Simulation summary

compound & symmetry & case & method & remark & principal ⁷³Ge hyperfine value (smallest in size) [MHz] & principal ⁷³Ge hyperfine value (middle in size) [MHz] & principal ⁷³Ge hyperfine value (largest in size) [MHz] \\
\hline
zinc-blende Si$_{0.5}$Ge$_{0.5}$ & F$\bar{4}$3m & P dopant on a Ge site adjacent to a Si vacancy, an ordered alloy, charge -1, spin 1, about C3v symmetry, nucleus: Ge with 4 Si at 2.40 to 2.42 Å, 4.12 Å from the atom with the most spin, mean of 6 alike & HSE & the ground state is unsure; the isotropic part lacks core polarization & -3.96 & -4.08 & -6.83 \\
alpha-quartz GeO2 & P3121 & interstitial H, charge 0, spin 1/2, about C1 symmetry, nucleus: Ge with 4 O at 1.73 to 1.75 Å, 3.21 Å from the atom with the most spin & HSE & this charge is never the stable one; the isotropic part lacks core polarization & -38.7 & -38.7 & -41.9 \\